Simulation summary

CoNi4Cu3 (P2/m), +2% biaxial strain in the (001) plane
functional: DFT (PBEsol)
near-Fermi-level density of states (DOS, window half-width ≈ 0.2 eV): 1.149 states/eV per atom
DOS spin polarization near E_F: -61.07 %
maximum site-projected spin moment: 1.763 Bohr magnetons
total energy per atom referenced to zero strain: 10.17 meV atom⁻¹
avg. in-plane stress (+ = tension): 7.300 GPa

Hf2Nb2WC5 (R3m, #160), (0001) in-plane biaxial strain of -0.8%
functional: MACE-MPA-0 (machine-learned potential)
total energy per atom referenced to zero strain: 2.626 meV atom⁻¹
avg. in-plane stress (+ = tension): -4.567 GPa

Mn3Co2PtCu2 (Fmm2, #42)
functional: DFT (PBEsol)
remark: doubtful
near-Fermi-level density of states (DOS, window half-width ≈ 0.4 eV): 0.974 states/eV per atom
maximum site-projected spin moment: 2.976 Bohr magnetons

Pb3Ge3S2Se4 (P-3m1)
functional: revTPSS
remark: doubtful: it includes the strain energy of another functional's geometry
formation energy: -0.39 eV atom⁻¹

Zr2TiVS8 (P-3m1, #164), under 4 GPa pressure
functional: rev-vdW-DF2
total magnetic moment per atom: 0.08 μB/atom

CdNbO3 (R-3m), on the lattice of CuNbO3
functional: rMS-RPBEl
remark: doubtful: so small a gap may close between the k-points
theoretical VBM–CBM gap: 0.09 eV

GdAgOSe (P4/nmm, #129), (001) in-plane biaxial strain of +1.5%
functional: PBEsol+SOC
maximum site-projected spin moment: 6.728 Bohr magnetons
maximum magnitude of the site-projected orbital moment: 0.026 Bohr magnetons

LaOs2Ga2C (P4/mmm, #123)
functional: r2SCAN+SOC
formation energy: -0.33 eV atom⁻¹

Ba3Cd4Ge2 (C2/m, #12)
functional: PET-MAD-S 1.6 (machine-learned potential)
formation energy: -0.49 eV atom⁻¹

Nb2Pb (I4/mmm, #139)
functional: PET-MAD-S 1.6 (machine-learned potential)
C44: 59.52 GPa
ν (Hill average): 0.302
polycrystalline longitudinal elastic wave velocity v_l: 4.375 km s⁻¹
transverse sound velocity v_t of the polycrystalline aggregate: 2.328 km s⁻¹
Debye temperature derived from elastic moduli: 285.3 K

Sn4As3P (Pm-3m)
functional: hybrid DFT (HSE06)
remark: doubtful: it includes the strain energy of another functional's geometry
formation energy: -0.01 eV atom⁻¹

magnesium cyanamide (R-3m, #166)
functional: SCAN+rVV10
theoretical minimum direct band gap: 4.966 eV

CsInZnF6 (P312, #149)
functional: DFT (PBEsol)
remark: doubtful
harmonic mean of the directional hole effective masses: 5.803 mₑ

Ag2Al2S3Te (C2, #5), [001] axis strained uniaxially by -0.8%
functional: DFT (PBEsol)
electron effective mass m*: 0.19 mₑ

Mg4Ag3 (I4/mmm, #139)
functional: PET-OMAD-S (machine-learned potential)
C44: 49.92 GPa
ν (Hill average): 0.321
polycrystalline longitudinal elastic wave velocity v_l: 4.088 km s⁻¹
transverse sound velocity v_t of the polycrystalline aggregate: 2.100 km s⁻¹
Debye temperature derived from elastic moduli: 265.8 K

Lu2NiIrAl4 (Amm2)
functional: DFT (PBEsol)
theoretical VBM–CBM gap: 0.00 eV